substitutional defect Pt_S in an unsupported 1T-HfS2 sheet one monolayer thick by r²SCAN+rVV10 (remark: a lower bound, as the guest's own compounds aren't counted; not checked against measurements) -> formation energy when neutral (Hf-rich, with Pt from fcc Pt) -0.06 eV, formation energy when neutral (S-rich, with Pt from fcc Pt) 2.54 eV
perfect crystal of fcc Ir, (331) planes pulled apart along their normal at 0 K, in-plane lattice constrained, no shear, smallest repeat cell with slip ruled out, positive for tension by DFT (PBEsol) -> normal stress (at 0% strain) 0.0 GPa, normal stress (at 3% strain) 19.4 GPa, normal stress (at 6% strain) 33.1 GPa, normal stress (at 9% strain) 42.1 GPa, normal stress (at 12% strain) 47.1 GPa, normal stress (at 15% strain) 49.6 GPa
clean Ru(0001) surface, one impact of a neutral 75 eV Ar atom, normal incidence, aimed 0.1 Å from the center of the widest gap in the top layer, impact parameters 1.46 and 1.58 Å to two top-layer Ru atoms, slab temperature 0 K, depth measured from the topmost host atom (negative above it) by r²SCAN molecular dynamics (remark: one trajectory, not a mean) -> kinetic energy of the slab (at 0.7 fs) 0.00 eV, kinetic energy of the slab (at 4.1 fs) 0.00 eV, kinetic energy of the slab (at 7.5 fs) 0.00 eV, kinetic energy of the slab (at 10.9 fs) 0.00 eV, kinetic energy of the slab (at 14.4 fs) 0.03 eV, kinetic energy of the slab (at 18.2 fs) 0.73 eV
ScAl (Pm-3m), Sn migration by the vacancy mechanism, on Al's site, paired with a vacancy of Al by DFT (r2SCAN) (remark: not checked against measurements; the whole cell distorts, so it may depend on the cell's size; an upper bound; activation energies built on it missed their lab check) -> migration barrier (in all three dimensions) 2.72 eV, top of the highest hop in which the guest moves (above the lowest guest-vacancy pair) 2.50 eV
the reaction Si3H8* + I* → SiH3SiH2SiH2* + HI* on Si-terminated NbSi2(10-12) precovered with 5.2 I per nm², 1.53 nm² cell by harmonic transition-state theory on r²SCAN+rVV10//rev-vdW-DF2 (remark: the same calculation in rev-vdW-DF2 missed its lab check on clean surfaces' barriers; the layer rearranges into a higher form than its reference, and a lower one may exist; the barrier may be too high, as the path starts above the reactants' lowest state; the surface itself rearranges) -> log10 of the backward rate constant in s⁻¹ (300 °C, per site at unit coverages) 0.5
amorphous Al2O3 sandwiched between W(110) electrodes with 6.2 additional O atoms/nm², W atom (bonded to 1 O at 2.24 Å and 10 W at 2.65 to 3.28 Å; bonded to the added W; in the electrode's outer plane) at W on Al's site (2.4 Å into the amorphous Al2O3 from the electrode's outer plane) in a stack by PBEsol ΔSCF on r²SCAN geometries (remark: atoms' shifts narrowly missed their lab check; one small model of the interface; the stack has a lower, rebuilt form; includes a wider rearrangement of the stack) -> core-level W 4f binding-energy shift (relative to the same atom without the defect) -0.12 eV, initial-state part of the W 4f shift (relative to the same atom without the defect) -0.12 eV, final-state (screening) part of the W 4f shift (relative to the same atom without the defect) 0.00 eV
reaction 31 Ni(CH2CHCH2)2(g) + 6 Si2Cl6(g) + 18 H2(g) → Ni31Si12(s) + 31 CH3CHCH2(g) + 31 CH2CCH2(g) + 36 HCl(g) by ωB97M-V with measured sublimation enthalpies and rev-vdW-DF2's formation energy of the solid (remark: this method missed its lab check) -> reaction enthalpy at 298 K -11.17 eV
manganese substituting for molybdenum next to one hydrogen adatom in free-standing monolayer 2H-MoSe2 by dielectric-dependent range-separated hybrid r²SCAN -> most stable charge with Fermi level in mid gap 0.00 e, highest stable charge 1 e, lowest stable charge -1 e
AbA BcB-stacked Janus bilayer MoSSe (S-Mo-Se/Se-Mo-S), under a normal load of 2 GPa, stacking sequence read from the bottom, uppercase = anion by optB86b-vdW (remark: not checked against measurements) -> valence band maximum relative to the vacuum above -5.958 eV, conduction band minimum relative to the vacuum above -4.768 eV
alpha-quartz SiO2 (P3221), Al on Si's site next to S on O's site, charge +2, spin 1/2, about C1 symmetry, nucleus: O with 2 Si at 1.59 to 1.64 Å, 3.05 Å from the atom with the most spin by DD-PBE0 on HSE06 geometries -> isotropic ¹⁷O hyperfine coupling a -7.30 MHz, axial ¹⁷O hyperfine coupling b (A∥ = a + 2b) -1.77 MHz, quadrupole coupling eQVzz/h of ¹⁷O -5.98 MHz, net spin on the atom (in its Voronoi cell) 0.011 electrons
InF3(01-12), ligand transfer F* + B(CH3)3 → CH3* + BF(CH3)2, which hands CH3 to a top In atom (originally bonded to 6 F), 1.17 nm² cell by ωB97M-V//r²SCAN+rVV10 (remark: r2SCAN+rVV10 missed its lab check on barriers; a more strongly bound state lies off this path) -> overall barrier (largest rise from any state to a later one, desorption included) 0.74 eV
Hf0.5Zr0.5O2:Si (polar orthorhombic, Pca2_1) with Si on 3.12% of cation sites and 3.12% of O sites vacant, the vacancies uncompensated, zero external stress, single Zr16Hf15SiO62 SQS cell, concerted ferroelectric switching by O migration across the cation layers via Pbcm by HSE06 on r²SCAN+rVV10 geometries (remark: not checked against measurements) -> switching barrier 165.5 meV per formula unit
thermal atomic layer deposition of MoSi2 on the Si-terminated (10-11) surface of hexagonal MoSi2 using MoCl5 followed by SiH3N(CH3)2, doses: 10 Pa for 2 s then 100 Pa for 10 s, with 5 s purges by a mean-field microkinetic model on RPBE//rev-vdW-DF2 (worse than guessing on published processes) (remark: this model missed its lab check; some by-products' volatility is assumed; saturation is unsure, as dense layers rebuild the surface; no growth of MoSi2; that may be false, as this functional puts deposition too far uphill) -> net Mo growth per cycle (100 °C) -0.018 atoms/nm², net Si growth per cycle (100 °C) -0.036 atoms/nm², net Mo growth per cycle (200 °C) -0.028 atoms/nm², net Si growth per cycle (200 °C) -0.057 atoms/nm²
bare Mo(110), C atom (bonded to 3 H and C; one of 2 alike) of intact adsorbed Hf(MeCp)2Me(OMe), coverage 0.65 per nm² by r²SCAN ΔSCF on r²SCAN+rVV10 geometries (remark: its lab check passed, but had no case like this; partly dissociated, with a bond stretched by over 18%; at best metastable, as a reacted form is lower) -> core-level C 1s binding energy (from the Fermi level, calibrated to one measured line) 285.12 eV
monoclinic HfO2 (P21/c), Mg on Hf's site next to interstitial H, net spin 0 μB at charge +1 and 1 μB at charge 0 by DFT (r2SCAN) (remark: one charge is never the lowest (negative U); from an extrapolated curve; such values missed their lab check) -> relaxation energy (charge +1, from the geometry of charge 0) 2.55 eV
Si0.5Ge0.5(100)-(2×1), with one H on each dimer atom, then modified (added O: 1.6 per nm²), recoil ejection of SiH from the surface, kick along the outward normal to the group SiH as a whole, which has 2 Si-Ge and 1 Si-O bonds to the surface and whose Si lies 1.36 Å below the highest atom, 1.22 nm² cell at 0 K, one trajectory after a recoil of 11.69 eV by r²SCAN molecular dynamics -> gain in potential energy (at 6.11 fs) 1.20 eV, gain in potential energy (at 12.92 fs) 3.71 eV, gain in potential energy (at 19.96 fs) 5.29 eV, gain in potential energy (at 30.08 fs) 6.25 eV, gain in potential energy (at 42.14 fs) 7.21 eV, gain in potential energy (at 56.86 fs) 7.77 eV
rutile SnO2 (#136), bismuth dopant on a tin site (Bi_{Sn}), total spin moment of 0 μB in the +1 charge state and 1 μB in the 0 charge state by HISS (remark: such values missed their lab check) -> relaxation energy (charge +1, from the geometry of charge 0) 1.16 eV, Huang Rhys factor (charge +1, from the geometry of charge 0) 18, effective phonon energy (charge +1, along the +1/0 configuration coordinate) 62 meV, effective phonon energy (charge 0, along the +1/0 configuration coordinate) 58 meV, emission width at 0 K (hole capture at charge 0) 0.62 eV
aqueous cleavage of the Si-C bond of SiF3-CH=CH2 (a cluster model of a low-k film, as made or after a plasma) by HF, 3 extra explicit H2O, [etchant] = 1 M, associative pathway by LC-ωPBE-D3(BJ)/SMD//B3LYP-D4 (remark: this method missed its lab check; the change with temperature is unreliable) -> log10 of the Eyring rate per bond in s⁻¹ (80 °C, 1 mol/L of etchant) -4.6
molecular O2 interstitial defect in low-density a-InGaZnO4 (4.75 g/cc), averaged over sites neighbouring voids by DFT (r2SCAN) (remark: a learned potential made the glass; not checked against measurements, and a related check on crystals missed) -> transition level below conduction band (0/-2) 0.10 eV, transition level below conduction band (0/-1) 0.34 eV, transition level below conduction band (-1/-2) -0.13 eV
bare Rh(111), band of the antisymmetric Rh-O stretch of O bonded to three Rh (2 modes per cell) at the reacting site after the step OMe* → O* + CH3* (earlier: OMe is adsorbed alone), 1.0 nm² cell by rev-vdW-DF2 (remark: the product may have lower forms) -> mean length of the stretching bonds 2.001 Å
zinc-blende ZnS (F-43m), Au on Zn's site, net spin 2 μB at charge +1 and 1 μB at charge 0 by DD-r²SCAN + one-dimensional multiphonon theory with HSE06 coupling (remark: from an extrapolated curve; such values missed their lab check badly, and real capture can be far faster) -> direct multiphonon capture cross-section at 300 K (hole capture at charge 0) 1.8e-14 cm²
SiF2I2 on Si/Ti-terminated Ti5Si3(0001) by optB88-vdW//rev-vdW-DF2 (remark: the same calculation in rev-vdW-DF2 missed its lab check; the program warned about an electronic state; an adsorbate has partly split) -> adsorption energy (negative if bound) -2.70 eV, formation energy (against HF(g), SiH4(g), HI(g) and H2(g)) -6.60 eV
InAlP2 (#115), boron interstitial (B_{i}) by DD-RSH-CAM -> distance from the B atom to its nearest neighbour, P (charge +3) 1.95 Å, distance from the B atom to its nearest neighbour, P (charge +1) 1.88 Å, distance from the B atom to its nearest neighbour, P (charge 0) 1.89 Å, distance from the B atom to its nearest neighbour, P (charge -1) 1.94 Å, distance from the B atom to its nearest neighbour, P (charge -2) 1.84 Å
gallium zinc oxide (amorphous, 2 Ga per 1 Zn), Zn atom (bonded to 4 O; 2.52 Å from the defect) at interstitial H (charge +1; as a hydroxyl; nearest metals Zn at 2.3 Å, Ga at 2.4 Å, Zn at 2.5 Å, Ga at 2.7 Å and Ga at 3.2 Å) by DFT (r2SCAN) (remark: not checked against measurements; a learned potential made the glass; includes a lasting rearrangement of the glass; without the cell's charged background, about 0.2 eV higher per unit of positive charge; with the core hole its sign may differ) -> initial-state Zn 1s binding-energy shift (relative to its element's mean in the defect-free film) 0.22 eV, initial-state Zn 1s binding-energy shift (relative to the same atom without the defect) -0.10 eV